DFT results

non-crystalline In–Ga–Zn oxide with [In]:[Ga]:[Zn] = 1:1:2, In atom (bonded to 6 O; to 5 O without the defect; 3.75 Å from the defect) at interstitial H (charge -1; as H on metal; nearest metals Zn at 1.6 Å, Ga at 1.8 Å, Zn at 2.9 Å, Ga at 3.0 Å and Ga at 3.3 Å) | HSE06 on r²SCAN geometries (remark: such values missed their lab check, which had only other elements; a learned potential made the glass; usually not the lowest form at this charge; includes a lasting rearrangement of the glass) | quadrupole coupling C_Q of ¹¹⁵In 114 MHz
aqueous conversion of [Mn(NH3)5(H2O)]³⁺ (octahedral, quintet) to [Mn(NH3)5(H2O)]³⁺ (octahedral, triplet) | PBE0-D3(BJ)/SMD//B3LYP-D4 with no outer waters (remark: not checked against measurements) | standard Gibbs energy change at 25 °C 60.7 kJ/mol
substitutional Si on the Mo sublattice at the (211) twin boundary in C11b MoSi<sub>2</sub>, antisite atoms at a planar density of 1 per 0.85 nm² | PBEsol (remark: not checked against measurements; the antisite atom relaxes over 1 Å off that site) | segregation energy from a substitutional site in bulk MoSi2 (negative if bound) (most stable site) -2.05 eV
amorphous In-Ga-O with In:Ga = 1:1, O atom (neighbours Ga at 1.81 Å (which has 4 O), In at 2.07 Å (6 O), In at 2.17 Å (5 O)), sample 5, generated by quenching, no defect introduced, smeared by 1 eV, energy axis anchored to the peak position measured for ZnO | r²SCAN with half a core hole (remark: such values missed their lab check; a learned potential made the glass) | onset of the O K-edge absorption (where the cross-section reaches 0.25 Mb) 531.87 eV | centroid of the O K-edge absorption (over 528 to 548 eV) 538.89 eV | peak energy of the O K-edge absorption (1st of 3 peaks) 535.5 eV | peak energy of the O K-edge absorption (2nd of 3 peaks) 538.6 eV | peak energy of the O K-edge absorption (3rd of 3 peaks) 541.8 eV
H/Ge(110) (H-capped everywhere but the reacting site), band of the Ge-H stretch of GeH bonded to three Ge (2 modes per cell) at the reacting site after the step B2H6(g) → BH3* + BH3(g) (at two bonded surface atoms (bare Ge and bare Ge)), A<sub>cell</sub> = 1.4 nm² | PBEsol (remark: not checked against measurements; the product may have lower forms) | infrared intensity (per cell, field normal to the surface) 19 km/mol
CH<sub>3</sub>C(O)O* + O* → CH<sub>2</sub>C(O)O* + OH* step on the (100) surface of Ir | optB88-vdW//rev-vdW-DF2 (remark: not checked against measurements) | reaction energy (each species adsorbed separately) -0.02 eV
NH<sub>3</sub>(ads) → NH<sub>2</sub>(ads) + H(ads) on Mo(321) at a PhEt precoverage of 1.2 nm⁻², 1.67 nm² cell, PhEt: ethylbenzene | rev-vdW-DF2 (remark: this method missed its lab check on clean surfaces' barriers; any barrier to entering the layer is left out) | energy of the transition state relative to the gas-phase reactant -0.45 eV
aqueous Zr(OH)<sub>3</sub>-OZr(OH)<sub>3</sub> + OH⁻ reaction (Zr–O cleavage, ZrO<sub>2</sub> cluster model), 4 additional explicit water molecules, 1 M etchant, hydrolysis | r²SCAN-D4/SMD//B3LYP-D4 (remark: this method missed its lab check; includes the metal's uptake of water; the metal may hold too few waters; forms with a further bridge, which can be much lower, were left out) | Gibbs energy of the reactant complex relative to the separated reactants (25 °C) -112.6 kJ/mol | Gibbs energy of the transition state relative to the separated reactants (Zr-O breaks, 25 °C) -73.5 kJ/mol | Gibbs energy of the product complex relative to the separated reactants (25 °C) -102.7 kJ/mol
otherwise Cl-covered Ge(001)-2×1, reaction F* + H* → HF(g) (recombinative desorption) at the two atoms of one dimer (Ge-F and Sn-H), 2.56 nm² cell | transition-state theory on r²SCAN+rVV10 (remark: this method missed its lab check on barriers) | log10 of the rate constant of crossing the barrier in s⁻¹ (300 °C) -0.6 | log10 of the rate constant of crossing the barrier in s⁻¹ (400 °C) 1.4 | log10 of the rate constant of crossing the barrier in s⁻¹ (500 °C) 2.9
Ga on Cu's site in amorphous Cu50Zr50, mean over sites | RPBE on r²SCAN geometries (remark: not checked against measurements; a learned potential made the glass; some hops end in hardly any well; only 1 site gave a value; sites were chosen for an easy hop of the host's atom) | barrier to hop into a neighbouring Cu vacancy 0.35 eV
(101)-oriented alpha-cristobalite SiO<sub>2</sub> with 4.9 Q3 Si-OH surface sites per nm², band of the antisymmetric N-C stretch of CH3 bonded to N (the higher in wavenumber of 2 such; one mode per cell) at the reacting site after the step O-H* + SiMe2(NMe2)2 → O-SiMe(NMe2)2* + CH4, A<sub>cell</sub> = 1.6 nm² | PBEsol (remark: such values missed their lab check in r2SCAN+rVV10; the product may have lower forms) | harmonic wavenumber 1211 cm-1
a free-standing (101) film of 6 cation layers cut from tetragonal (P42/nmc) ZrO2, indexed on a 3.6 × 3.6 × 5.2 Å cell, 1×2 cell, bare, doped with 1 Si for Zr per 91 Å² cell, dopants in the middle layers | PBEsol on r²SCAN+rVV10 geometries (remark: not checked against measurements) | solution energy (taking up α-cristobalite and giving off monoclinic ZrO2) 0.788 eV per Si | magnitude of the change on doping in the vacuum-level step 0.01 eV